First-principles data

With HSE06, we obtain for beta-K2SO4-type Ba2SiO4 a computed band gap of 6.48 eV.